DFT results

[DFT-r2SCAN] a-In–Ga–Zn–O with cation ratio In:Ga:Zn = 3:2:1, Ga atom (bonded to 4 O; 3.85 Å from the defect) at an O vacancy (charge 0; the missing O was bonded to 2 In and 2 Ga; nearest metals In at 1.9 Å, Ga at 2.2 Å, In at 2.3 Å, Ga at 2.4 Å and In at 2.9 Å) (remark: such values missed their lab check; a learned potential made the glass; the sign means little, as η is near 1): ⁷¹Ga quadrupolar coupling constant C_Q = -15.4 MHz, asymmetry parameter η of the electric field gradient tensor = 0.98
[optB88-vdW on rev-vdW-DF2 geometries] bare Cu(111), ordered monolayer of the sulfonic acid C4H10O3S (R-SO3H → RSO3* + ½ H2, R = butyl), 5.21 molecules per nm², 2 per cell (remark: not checked against measurements): grafting energy per molecule from the vapour onto the ungrafted surface (favourable when negative) = -1.44 eV
[PBE0-D3(BJ)//ωB97X-D3(BJ)] formation of the ReOBr⁺/O⁻ ion pair in electron collisions with free ReO2Br molecules (remark: not checked against measurements): reaction threshold energy from thermochemistry at 0 K = 13.99 eV
[DD-RSH-CAM] tetragonal MgF2, Li substitutional on Mg (remark: a lower state may be missing; the host's gap may be too wide; this method missed its lab check): (+1/0) thermodynamic transition level above the valence band edge = 3.32 eV, (+1/0) thermodynamic transition level below the conduction band edge = 10.89 eV, (0/−1) thermodynamic transition level above the valence band edge = 4.48 eV, (0/−1) thermodynamic transition level below the conduction band edge = 9.72 eV
[PBEsol (partly with r²SCAN force constants) + T-matrix and Boltzmann transport] zinc-blende GeSi (space group F-43m), interstitial Mg, ordered model, charge +2, no free-carrier scattering, 1e20 defects/cm³, 300 K, relaxation-time approximation (remark: the same calculation in r2SCAN missed its lab check on dopants that give free carriers; the real, disordered material conducts heat much less well): phonon frequency at 50% cumulative lattice thermal conductivity = 1.6 THz, phonon mean free path Λ corresponding to a normalized cumulative thermal conductivity of 50% = 1000 nm
[r²SCAN+rVV10] N in place of O at the 180° domain wall on (010) in polar orthorhombic (Pca21) HfO2, with the tetragonal pattern kept and the polar layers in register, charge -1, defect at (0.25, 0.75, 0.25) of the non-polar parent's cell, 3-fold O site, one defect per 106 Å² of wall, wall moving with oxygen staying in its cation tetrahedron (remark: not checked against measurements; uncorrected for its images' field, which can attract the wall): ΔE‡ of the domain-wall step through the defect, easier direction = 0.247 eV, energy barrier for the domain wall to step through the defect in the harder direction = 0.247 eV, overall energy barrier for the domain wall to pass the defect, easier direction = 0.648 eV, ΔE_barrier for the DW to pass the defect, overall, harder direction = 0.650 eV
[HISS] an O vacancy near the interface of amorphous Al2O3 on amorphous In3GaZn2O8, 0.4 Å into the amorphous Al2O3 from interface 2, at a site bonded to 2 Al + 2 Zn, Fermi level at the VBM of amorphous In3GaZn2O8, against O2 molecules (remark: one site in one model; not checked against measurements): formation energy, charge state +1 = 3.00 eV, formation energy, charge state 0 = 5.77 eV
[r²SCAN + Boltzmann transport with a constant relaxation time] Zr5AlPb3 (space group P63/mcm), r2SCAN structure (remark: this method missed its lab check on Hall coefficients for a constant mean free path; the mean Hall coefficient's sign depends on the scattering that is assumed; so anisotropic that a polycrystal's value can lie far from the mean): ordinary Hall coefficient for B ∥ a and ω_cτ ≪ 1 at 295 K (R_H < 0 for electrons) = -1.65 ×10⁻¹⁰ m³/C, ordinary Hall coefficient R_0 in the low-field limit (T = 295 K, H ∥ c, negative for electrons) = 5.10 ×10⁻¹⁰ m³/C, direction-averaged ordinary low-field Hall coefficient R_H at 295 K (negative for electrons) = 0.602 ×10⁻¹⁰ m³/C
[B3LYP-D4/C-PCM] the second transition state in the aqueous cleavage of the B-O bond of B(OH)2-OSi(OH)3 (a cluster model of borosilicate glass) by acid hydrolysis with H3O⁺, 3 further explicit waters, etchant at 1 mol/L, associative path; at this point: H transfer: r(B–O_leaving) = 1.540 angstrom, magnitude of the imaginary vibrational frequency = 368 1/cm
[CCSD(T)//PBE0-D3(BJ)] gas-phase reaction AuCl(N2) → AuCl + N2: ΔH_diss(298 K) of the bond = 106.3 kJ/mol
[ωB97X-D3(BJ)] gaseous LaCl3(C2H4)⁻, doublet, anion of: trichloro(ethylene)lanthanum: smallest Cl–La–Cl valence angle = 107 °, maximum Cl–La–Cl valence angle = 116 °
[r²SCAN ΔSCF on r²SCAN+rVV10 geometries] uncovered (110) face of tungsten, surface W atom (bonded to 10 W, and to S of the adsorbate; 0.1 Å above the adsorbate-free surface's top heavy atom; one of 2 alike) beside intact adsorbed EtSH, coverage 0.88 per nm² (remark: its lab check passed, but had no case like this; at best metastable, as a reacted form is lower): W 4f7/2 XPS peak position on a Fermi-referenced binding-energy scale calibrated with one measured line = 31.19 eV, XPS chemical shift of W 4f7/2 from the substrate component = -0.20 eV, W 4f7/2 XPS shift due to initial-state effects, measured from the substrate's own peak = -0.07 eV, W 4f7/2 final-state shift vs. the substrate line = -0.13 eV
[RPBE//rev-vdW-DF2] SiCl2SiCl3(ads) → SiCl3(ads) + SiCl2(ads) on IrSi(011) with Si termination, axes b < a < c (remark: the barrier may be too low, as DFT didn't follow the whole path): activation energy (E_a) relative to the adsorbed reactant state = 0.44 eV
[optB88-vdW//rev-vdW-DF2] HCOOH(ads) → HCO(ads) + OH(ads) on F-covered Mo(110), initial F coverage 10.7 atoms nm⁻², 1.12 nm² cell (remark: the same calculation in rev-vdW-DF2 missed its lab check on clean surfaces' barriers; the layer rearranges into a higher form than its reference, and a lower one may exist; the layer has a lower arrangement that the search missed; the barrier may be too high, as the path starts above the reactants' lowest state): activation energy (E_a) relative to the adsorbed reactant state = 0.49 eV, reverse reaction barrier with respect to separately adsorbed products = 2.01 eV
[DFT-r2SCAN] InP, Ge substitutional on In neighboring the In vacancy, in the lowest form on its migration path (remark: this method missed its lab check): lowest eigenvalue of the elastic dipole tensor in charge state -2, with the Fermi level at the VBM (positive for lattice expansion) = -14.9 eV, elastic dipole tensor, middle principal component, q = -2, E_F at VBM, positive if the defect expands the lattice = -14.4 eV, largest principal value of the elastic dipole tensor in charge state -2 with the Fermi level at the VBM (positive for lattice expansion) = -12.4 eV
[r²SCAN+rVV10] freestanding (010)-oriented Hf0.5Zr0.5O2 thin film 6 cation layers thick, cut from the ferroelectric orthorhombic Pca2_1 phase, polar axis c, Hf and Zr in alternate planes, with 2 HF taken up on each face per 27 Å² cell (remark: not checked against measurements): mean d(cation–F) for 1-coordinate F at the surface = 1.93 angstrom, mean q_Bader of surface F bound to 1 cation = -0.71 e, mean d(M–O_4c) at the surface = 2.17 angstrom, mean QTAIM charge of surface O with 4 nearest-neighbour cations = -1.34 e, ⟨M–OH⟩ bond length for surface OH shared by 2 metal centers = 2.15 angstrom, mean net Bader charge of OH bridging 2 cations at the surface = -0.66 e
[r²SCAN+rVV10] unsupported (11-20) slab of corundum-type α-Ga2O3 (space group R-3c) containing 3 cation layers, indexed on a 5.0 × 5.0 × 13.4 Å cell, bare (remark: not checked against measurements): energy of the crystal that it was cut from relative to the bulk β (C2/m) phase = -1.3 meV per cation
[r²SCAN+rVV10//rev-vdW-DF2] reaction Al(N(CH3)2)* + H* → Al* + HN(CH3)2* on Al-terminated θ-CuAl2(001) (remark: this method puts whole depositions too far uphill): reaction energy at infinite separation of the adsorbed species = -0.21 eV
[r²SCAN+rVV10//rev-vdW-DF2] reaction (MeCp)* → cyclo[C(CH2)CHCHCHCH]* + H* on Ir(111) (remark: not checked against measurements): reaction energy at infinite separation of the adsorbed species = -0.62 eV
[r²SCAN-D4//ωB97X-D3(BJ)] gaseous TaCl2(NH2), name: amidodichlorotantalum (remark: a ground state's spin is unsure): singlet-to-triplet electronic energy change = 0.01 eV
[RPBE//rev-vdW-DF2] dissociation of adsorbed CH3CH(CH3)NC(CH3)NC(CH2)CH3 into adsorbed CH3C(CH2)NC(CH3)NC(CH3)CH3 and an adsorbed H atom on Ni-terminated δ-Ni2Si(100) (axes b < a < c): activation energy (E_a) relative to the adsorbed reactant state = 1.17 eV
[B2GP-PLYP-D3(BJ)//ωB97X-D3(BJ)] the gas-phase dissociative electron attachment e⁻ + SOCl2 → SOCl⁻ + Cl (remark: not checked against measurements; a ground state's spin is unsure): reaction threshold energy from thermochemistry at 0 K = 0.19 eV
[harmonic transition-state theory on optB88-vdW//rev-vdW-DF2] surface dissociation step H2(ad) → 2 H(ad) on rhodium(111) with a pre-existing chlorine coverage of 7.0 atoms per nm², 1.01 nm² cell (remark: the same calculation in rev-vdW-DF2 missed its lab check on clean surfaces' barriers): log10(k_1/s⁻¹), forward step, T = 200 °C = 7.7, log10(k_1/s⁻¹), forward step, T = 300 °C = 8.1, log10(k_1/s⁻¹), forward step, T = 400 °C = 8.4, log10 of the site-normalized backward rate constant in s⁻¹ at unit coverages, 300 °C = 8.8, decadic logarithm of the reactive sticking coefficient at 300 °C in the absence of blocking by the layer = -3.5
[DFT (LDA)] w-Zn0.67Mg0.33O with 12.5% La and 6.25% compensating vacancies on the cation sublattice, stress-free, one quasi-random Zn23Mg16La6O48 cell, single domain (remark: not checked against measurements): elastic constant C11 = 149 GPa, elastic constant C12 = 88 GPa, elastic constant C13 = 80 GPa, elastic constant C33 = 158 GPa, elastic constant C44 = 33 GPa
[RPBE] a 2-atom Ir cluster on Ag(111), lowest form found, unreacted with the surface (remark: the same calculation in r2SCAN+rVV10 missed its lab check): cluster binding energy per atom vs. separated adatoms on the surface (positive = bound) = 1.02 eV, dissociation energy for loss of one atom as an isolated adatom = 2.03 eV, ΔE per atom relative to bulk metal = 2.92 eV, energy released per atom on forming the adsorbed cluster from free gas-phase atoms (positive if exothermic) = 3.61 eV
[transition-state theory with Eckart tunneling on r²SCAN-D4//ωB97X-D3(BJ)] homogeneous gas reaction in which Co(CH2CHCH2)(CO)2 oxidatively adds NH3 to afford CoH(CH2CHCH2)(NH2)(CO)2 (remark: the same calculation in ωB97M-V missed its lab check on rates; may be far slower at low pressure): log10 k at 100 °C (high-pressure limit, k in cm³ molecule⁻¹ s⁻¹) = -31.6, log10 k at 200 °C (high-pressure limit, k in cm³ molecule⁻¹ s⁻¹) = -27.8, log10 k at 300 °C (high-pressure limit, k in cm³ molecule⁻¹ s⁻¹) = -25.2, log10 k at 400 °C (high-pressure limit, k in cm³ molecule⁻¹ s⁻¹) = -23.4
[ωB97X-D3(BJ)] gaseous MoO2(OMe)2, name: dimethoxodioxomolybdenum: distance from the Mo centre to the nearest ligand O atom = 1.677 angstrom, longest centre–ligand distance r_max(Mo–O) = 1.855 angstrom, smallest O–Mo–O valence angle = 109 °, maximum O–Mo–O valence angle = 110 °
[r²SCAN+rVV10] unpassivated Pt(111) surface, reaction RuO4 → RuO3* + O* (dissociative adsorption), 1.07 nm² cell (remark: this method missed its lab check on barriers; a structure isn't fully relaxed): E_a from the adsorbed state = 0.60 eV
[r²SCAN on r²SCAN+rVV10 geometries] hydroxylated monoclinic HfO2 (-111) facet with 2.3 terminal OH and 2.3 μ-OH groups per nm², surface Hf atom (bonded to 6 O, and to O of the adsorbate; 1.9 Å below the adsorbate-free surface's top heavy atom; one of 2 alike) beside intact adsorbed tricarbonyl(1,3-cyclohexadiene)ruthenium, coverage 0.76 per nm²: ground-state partial charge on Hf from Bader analysis = 2.65 e, Hf Bader charge (core-hole state, incl. hole charge) = 2.79 e, range (max − min) of Hf 4f7/2 shifts over like atoms in the initial-state approximation = 0.07 eV
[DFT-HSE06] α-quartz SiO2, F in an interstitial position, charge 0, spin 1/2, about C1 symmetry, nucleus: Si with 1 F at 1.62 Å and 4 O at 1.62 to 2.04 Å, 2.04 Å from the atom with the most spin (remark: the isotropic part lacks core polarization): smallest-magnitude principal value of the ²⁹Si hyperfine tensor = 8.31 MHz, ²⁹Si hyperfine parameter A_2 (principal values ordered by magnitude) = 9.67 MHz, ²⁹Si principal hyperfine coupling constant of largest magnitude = 10.2 MHz
[scalar-relativistic r²SCAN] Mg–Sc pair (neutral atoms, isolated), lowest electronic state found, relative to the separate atoms (remark: not checked against measurements): interaction potential at an internuclear distance of 0.15 Å = 9021.6 eV, interaction potential at an internuclear distance of 0.2 Å = 5180.3 eV, interaction potential at an internuclear distance of 0.25 Å = 3248.5 eV, interaction potential at an internuclear distance of 0.3 Å = 2199.4 eV, interaction potential at an internuclear distance of 0.35 Å = 1578.5 eV, interaction potential at an internuclear distance of 0.4 Å = 1133.1 eV
[scalar-relativistic Hartree-Fock] an isolated pair of neutral Na and K atoms, lowest electronic state found, relative to the separate atoms (remark: not checked against measurements): interaction potential at an internuclear distance of 0.125 Å = 10562.1 eV, interaction potential at an internuclear distance of 0.15 Å = 7742.5 eV, interaction potential at an internuclear distance of 0.2 Å = 4499.5 eV, interaction potential at an internuclear distance of 0.25 Å = 2826.2 eV, interaction potential at an internuclear distance of 0.3 Å = 1901.5 eV, interaction potential at an internuclear distance of 0.35 Å = 1356.8 eV